DFT results

HfGeS<sub>3</sub> in Pnma, orthorhombic by r2SCAN+rVV10 and r2SCAN → mean longitudinal polar phonon 31 meV
SnGeO<sub>4</sub> in I4<sub>1</sub>md, tetragonal by DFT-r2SCAN → mean longitudinal polar phonon 73 meV
BiMgO(AsO4) in P-1 by DFT-r2SCAN → mean longitudinal polar phonon 55 meV
CuSc<sub>5</sub>S<sub>8</sub> in F-43m, cubic by DFT-r2SCAN → mean longitudinal polar phonon 45 meV
Sn2IF3 in C2221 by DFT-r2SCAN → mean longitudinal polar phonon 26 meV
SrS<sub>2</sub> in I4/mcm, tetragonal by DFT-r2SCAN → mean longitudinal polar phonon 28 meV
ScGaO<sub>3</sub> in C2/c, monoclinic by DFT-r2SCAN → mean longitudinal polar phonon 78 meV
LaY<sub>3</sub>S<sub>6</sub> in P2<sub>1</sub>/m, monoclinic by DFT-r2SCAN → mean longitudinal polar phonon 39 meV